Calculated properties

transition-state theory on PBEsol with r2SCAN+rVV10's prefactor predicts that a single Fe adatom at a close-packed step of Au(100) (remark: the same calculation in r2SCAN+rVV10 missed its lab check on barriers; the prefactor is assumed, and may be tenfold off) has a rate per path of descending the step by exchange (25 °C) of 2.8e+07 s⁻¹, a rate per path of descending the step by exchange (100 °C) of 3.2e+08 s⁻¹, a rate per path of descending the step by exchange (250 °C) of 5e+09 s⁻¹ and a rate per path of descending the step by exchange (400 °C) of 2.3e+10 s⁻¹.
transition-state theory on RPBE gives a single Ir adatom at a B step (with a triangular microfacet) of fcc Co(111) (remark: the same calculation in r2SCAN+rVV10 missed its lab check on barriers; the adatom is metastable, as it's lower once it enters or rearranges the surface; the prefactor is assumed, and may be tenfold off; only a scale, as the barrier is under 3 kT) a rate per path of descending the step by exchange (25 °C) of 1.2e+11 s⁻¹, a rate per path of descending the step by exchange (100 °C) of 2.1e+11 s⁻¹, a rate per path of descending the step by exchange (250 °C) of 3.9e+11 s⁻¹ and a rate per path of descending the step by exchange (400 °C) of 5.6e+11 s⁻¹.